Computed values

| Crystal | Case | Theory | Remark | Result |
|---|---|---|---|---|
| isolated neutral Ta–Pt diatomic system | zero of energy at infinitely separated atoms, lowest electronic state obtained | scalar-relativistic LDA | not checked against measurements | V(r = 0.45 Å) 7494.3 eV; V(r = 0.5 Å) 5268.2 eV; V(r = 0.6 Å) 2657.6 eV; V(r = 0.7 Å) 1446.6 eV; V(r = 0.8 Å) 821.3 eV; V(r = 0.9 Å) 478.9 eV |
| hydroxylated monoclinic HfO₂(001) (bridging OH density 7.6 nm⁻²) | band of the antisymmetric C-H stretch of CH3 bonded to Si (6 modes per cell) at the reacting site after the step O-H* + SiMe3(NMe2) → O-SiMe3* + HNMe2, 1.1 nm² per periodic cell | r2SCAN+rVV10 | such values missed their lab check in r2SCAN+rVV10; the product may have lower forms | ω_harm (intensity-weighted mean) 3091 cm-1; anharmonic wavenumber estimated from a Morse potential 2963 cm-1; harmonic wavenumber ν̃ of the deuterated analogue (D instead of H) 2286 cm-1 |
| surface step TiF₂* + H* → TiF* + HF* on the Si/Ti-terminated (0001) face of Ti₅Si₃ | - | harmonic transition-state theory on rev-vdW-DF2 | this method missed its lab check on barriers; the program warned about an electronic state | 200 °C forward rate constant per site at unit coverages, log10(k/s⁻¹) -19.4; 300 °C forward rate constant per site at unit coverages, log10(k/s⁻¹) -13.6; 400 °C forward rate constant per site at unit coverages, log10(k/s⁻¹) -9.5; 300 °C reverse rate constant per site at unit coverages, log10(k/s⁻¹) 12.8 |
| interstitial O at the asymmetric 52.2° grain boundary (3 -4 0)/(2 -11 10) (Σ75) in bcc Mo | site ranked 88 of 142 from the most stable by a learned potential, 0.67 solute atoms per nm² | PBEsol + Landauer transport | the same calculation in r2SCAN missed its lab check on pure metals' clean boundaries | excess specific resistance relative to the clean boundary 0.038 fΩ m²; area-specific resistance 0.944 fΩ m²; mean electron reflectance with the (3 4̄ 0) grain as the incident side 53.8 %; mean electron reflectance with the (2 1̄1 10) grain as the incident side 53.1 %; area-normalised Landauer conductance, G/A 0.5662 ×10¹⁵ S/m² |